Computed values

| formula | symmetry | case | theory | lowest Γ-point phonon frequency excluding acoustic modes (imaginary reported as negative) [cm-1] |
|---|---|---|---|---|
| trigonal AlGePS | P3m1 | - | optB88-vdW | 81.42 |
| tetragonal Cl5Na2OW | I4mm | - | r2SCAN | -74.60 |
| Rh2O3(II)-type gallia | - | (010) biaxial strain, ε = +0.5% | PBEsol | 134.0 |
| trigonal GaLa3Mg2 | P-3m1 | - | PBEsol | 53.12 |